the study of a defect (r2SCAN, against HSE06's band edges) run on In3GaO6 (Ia-3), interstitial Ge finished: mid-gap defect formation energy in the most favourable chemical-potential limit = -0.14 eV, interstitial formation energy at mid-gap (elemental reference) = -0.14 eV
r2SCAN run on cubic Zr₆In₂N (Fm3̄m, no. 225), F in an interstitial position (Fᵢ) finished: E_b of one added F atom = 3.65 eV, change in cell volume induced by one extra fluorine atom = 4.9 Å^3, change in total magnetic moment of the cell on adding one F atom = -7.96 μ_B